Simulation summary

GaInO4Zn (R3m), point defect Bi_{Zn} by DD-RSH-CAM (remark: spin-orbit coupling matters here, and is left out; the host's gap may be too wide) => triple donor level (2+/3+) above Ev 1.98 eV, triple donor level (2+/3+) below Ec 2.48 eV, double donor level (+/2+) above Ev 2.26 eV, double donor level (+/2+) below Ec 2.21 eV
2H-MoS2 (P63/mmc), interstitial Cl by DD-RSH-CAM (remark: a lower state may be missing; this method missed its lab check) => transition level (-/+) above Ev 0.49 eV, transition level (-/+) below Ec 0.98 eV
rutile GeO2 (P42/mnm), C on Ge's site by G0W0 from r²SCAN + r²SCAN relaxation energies (remark: a charge may not be stable; an unsure finite-size correction; the host's gap may be too narrow; the carriers probably lie mostly on the host's atoms; not converged with the cell's size; not checked against measurements) => transition level (3+/4+) above Ev 0.60 eV
Si-I, Pt_{Si}–Na_{i} pair, overall spin moment 1 μB when the defect charge is +2, 0 μB when it is +1 by DFT (r2SCAN) (remark: the spin is unsure; the pair isn't bound at some charges; one charge would lose its carrier to a band; this method missed its lab check) => double donor level (+/2+) above Ev -0.09 eV, double donor level (+/2+) below Ec 0.87 eV
4H-CSi, point defect Hf_{C}, lattice site of multiplicity 2 and Wyckoff letter b, bonded to 4 Si, bond lengths averaging 1.88 Å by DD-RSH-CAM (remark: spin-orbit coupling matters here, and is left out; less sure for a partly filled d or f shell) => triple donor level (2+/3+) above Ev 0.33 eV, triple donor level (2+/3+) below Ec 3.01 eV, double donor level (+/2+) above Ev 2.03 eV, double donor level (+/2+) below Ec 1.31 eV, donor level (0/+) above Ev 2.41 eV, donor level (0/+) below Ec 0.93 eV
coplanar Se vacancy pair on neighbouring sites in free-standing 1T-SnSe2 monolayer by r²SCAN+rVV10 + SOC (remark: a shallow level, mostly set by the cell's size; depends on the cell's size; such values missed their lab check) => double donor level (+/2+) above Ev 0.25 eV, double donor level (+/2+) below Ec 0.83 eV, Fermi-level position of the +2/+1 charge-state transition, with the vacuum level as zero -6.05 eV
aluminum atom replacing hafnium in a free-standing 1T-HfS2 monolayer by r²SCAN+rVV10 (remark: such values missed their lab check) => transition level (-/+) above Ev 0.01 eV, transition level (-/+) below Ec 1.62 eV, Fermi-level position of the +1/-1 charge-state transition, with the vacuum level as zero -6.70 eV
Mg on Mo's site in free-standing monolayer 2H-MoTe2 by rev-vdW-DF2 (remark: such values missed their lab check) => double acceptor level (2-/-) above Ev 1.29 eV, double acceptor level (2-/-) below Ec -0.18 eV, Fermi-level position of the -1/-2 charge-state transition, with the vacuum level as zero -3.79 eV
wurtzite CdSe, point defect Cu_{i} by r²SCAN+rVV10 with HSE06 band edges + a hydrogenic model with r²SCAN's band mass (remark: a lower state may be missing; spin-orbit coupling matters here, and is left out; less sure for a partly filled d or f shell) => donor level (0/+) above Ev 1.57 eV, donor level (0/+) below Ec 0.02 eV
vacancy of S in free-standing monolayer WSSe (Janus 2H) by rev-vdW-DF2 (remark: such values missed their lab check) => acceptor level (-/0) above Ev 1.71 eV, acceptor level (-/0) below Ec 0.04 eV, Fermi-level position of the 0/-1 charge-state transition, with the vacuum level as zero -3.93 eV
HfZrO4 (Pc), vacancy of O, an ordered alloy, in its lowest form at each charge by DD-r²SCAN (remark: its two charges lie on unlike sites or axes; not checked against measurements) => double donor level (+/2+) above Ev 4.04 eV, rate of change with pressure of ET − EV for the (+2/+1) level -13 meV/GPa, pressure coefficient of the depth of the (+2/+1) charge transition level below the conduction band edge 26 meV/GPa
monoclinic O2Zr, point defect V_{O}, ground-state structure at each charge state q by DFT (r2SCAN) (remark: its two charges lie on unlike sites or axes; not checked against measurements) => donor level (0/+) above Ev 3.33 eV, rate of change with pressure of ET − EV for the (+1/0) level 3 meV/GPa, pressure coefficient of the depth of the (+1/0) charge transition level below the conduction band edge -3 meV/GPa
CaF2 (Fm-3m), vacancy of F, in its lowest form at each charge by DD-r²SCAN (remark: not checked against measurements) => donor level (0/+) above Ev 9.92 eV, rate of change with pressure of ET − EV for the (+1/0) level 3 meV/GPa, pressure coefficient of the depth of the (+1/0) charge transition level below the conduction band edge 67 meV/GPa
TeZn (F-43m), point defect B_{Te} by r²SCAN+rVV10 with HSE06 band edges (remark: spin-orbit coupling matters here, and is left out; an unsure finite-size correction) => triple acceptor level (3-/2-) above Ev 1.79 eV, triple acceptor level (3-/2-) below Ec 0.53 eV
Ni on Se's site in free-standing monolayer 2H-WSe2 by rev-vdW-DF2 (remark: such values missed their lab check) => acceptor level (-/0) above Ev 1.56 eV, acceptor level (-/0) below Ec 0.04 eV, Fermi-level position of the 0/-1 charge-state transition, with the vacuum level as zero -3.76 eV
an extra Ga atom in amorphous SiOₓ with x = 1.5, mean over cells' lowest sites by PBEsol on r²SCAN geometries (remark: not checked against measurements; the glass is a bond-switching model) => donor level (0/+) above Ev 1.70 eV
an adatom of Se on free-standing monolayer 1T-ZrSe2 by r²SCAN+rVV10 + SOC (remark: one charge is never the lowest in HSE06 (negative U); such values missed their lab check) => acceptor level (-/0) above Ev 1.21 eV, acceptor level (-/0) below Ec -0.52 eV, Fermi-level position of the 0/-1 charge-state transition, with the vacuum level as zero -4.62 eV, double acceptor level (2-/-) above Ev 0.51 eV, double acceptor level (2-/-) below Ec 0.18 eV, Fermi-level position of the -1/-2 charge-state transition, with the vacuum level as zero -5.32 eV
In on Ge's site in free-standing monolayer GeS (puckered) by rev-vdW-DF2 (remark: such values missed their lab check) => donor level (0/+) above Ev 0.33 eV, donor level (0/+) below Ec 1.33 eV, Fermi-level position of the +1/0 charge-state transition, with the vacuum level as zero -4.83 eV, acceptor level (-/0) above Ev 0.69 eV, acceptor level (-/0) below Ec 0.96 eV, Fermi-level position of the 0/-1 charge-state transition, with the vacuum level as zero -4.46 eV
Ag_Sn in free-standing monolayer SnO by r²SCAN+rVV10 (remark: such values missed their lab check) => donor level (0/+) above Ev 0.00 eV, donor level (0/+) below Ec 3.41 eV, Fermi-level position of the +1/0 charge-state transition, with the vacuum level as zero -5.85 eV, acceptor level (-/0) above Ev 0.73 eV, acceptor level (-/0) below Ec 2.69 eV, Fermi-level position of the 0/-1 charge-state transition, with the vacuum level as zero -5.12 eV
Cr on Mo's site in free-standing monolayer 2H-MoSe2 by hybrid DFT (HSE06) (remark: such values missed their lab check) => donor level (0/+) above Ev -0.14 eV, donor level (0/+) below Ec 2.12 eV, Fermi-level position of the +1/0 charge-state transition, with the vacuum level as zero -5.86 eV, acceptor level (-/0) above Ev 1.50 eV, acceptor level (-/0) below Ec 0.47 eV, Fermi-level position of the 0/-1 charge-state transition, with the vacuum level as zero -4.22 eV
zinc blende GaSb (F-43m), point defect F_{i} by r²SCAN+rVV10 with HSE06 band edges (remark: an unsure finite-size correction; a lower state may be missing; spin-orbit coupling matters here, and is left out) => transition level (-/+) above Ev 0.13 eV, transition level (-/+) below Ec 0.75 eV
diamond-cubic Ge (Fd-3m), point defect V_{Ge}, overall spin moment 2 μB when the defect charge is -2, 1 μB when it is -3 by HISS (remark: the spin is unsure; this method missed its lab check) => triple acceptor level (3-/2-) above Ev 0.79 eV, triple acceptor level (3-/2-) below Ec 0.28 eV
α-Al2O3 (R-3c), Si on Al's site next to interstitial H, in its lowest form at each charge by hybrid DFT (HSE06) (remark: not checked against measurements) => acceptor level (-/0) above Ev 6.48 eV, rate of change with pressure of ET − EV for the (0/-1) level 22 meV/GPa, pressure coefficient of the depth of the (0/-1) charge transition level below the conduction band edge 29 meV/GPa
zinc-blende GaAs (F-43m), Ti on Ga's site by G0W0 from r²SCAN + r²SCAN relaxation energies (remark: spin-orbit coupling matters here, and is left out; less sure for a partly filled d or f shell; not converged with the cell's size; not checked against measurements) => donor level (0/+) above Ev 0.73 eV; vs experimental value: GaAs (F-43m): defect level above the valence band = 0.6 eV (for Ti, donor, substitutional, DLTS)